Ga3AlN4 in Cmcm, no. 63
functional: HSE
average volume per atom: 11.6 Å³ per atom

Cu3S4 in P6_3/m, no. 176
functional: r²SCAN
average volume per atom: 21.0 Å³ per atom

NiIr3Pt3Au3 in R-3m, no. 166
functional: r²SCAN
maximum on-site magnetic moment: 1.13 μ_B
magnetization: 0.00 T
abs(P(EF)): 0.00 %
energy gain of the FM state over the most stable alternative spin configuration: -20 meV per magnetic atom

Mg11Zn4InS16(0 0 1) surface in I4/mmm, no. 139
functional: r²SCAN
E_surf: 0.37 J m-2

NbRh4Zn5 in Cmmm
functional: r²SCAN
net spin moment: 0.00 μB per atom

Rb4AsCl3(1 0 -1) surface in P2_1, no. 4
functional: r²SCAN+rVV10
E_surf: 0.19 J m-2

CrGa4(3 2 1) surface in Im-3m, no. 229, NM calculation
functional: r²SCAN
electron work function: 4.30 eV

Zr36SiO36 in Cm, no. 8
functional: GGA-PBEsol
shear modulus: 112 GPa
E-modulus: 284 GPa

Si2BC2P in Cmc2_1, no. 36
functional: r²SCAN+rVV10
B0: 203 GPa

K2Sc12Ge3S12 in C2/m, no. 12
functional: r²SCAN
surface energy for the energetically favored orientation and termination: 0.35 J m-2

SrLaMgTaO6(0 1 2) surface in P2_1, no. 4
functional: r²SCAN
E_surf: 1.46 J m-2

karrooite (MgTi2O5) in Cmcm
functional: GGA-PBEsol
theoretical density: 3.67 g/cm^3
energy above the convex hull of competing phases: -2 meV/atom
measured: density = 3.58 g/cm³

cubic barium stannate in Pm-3m, no. 221
functional: HSE
formation energy: -2.25 eV per atom

Hf2N2Po in Immm, no. 71
functional: HSE
average volume per atom: 19.8 Å³ per atom

CaTi2O4-type iron chromite
functional: r²SCAN+U
formation energy of a surface O vacancy: 4.29 eV

Ni9RuCu2 in P-3m1, no. 164
functional: r²SCAN
formation energy: 0.06 eV per atom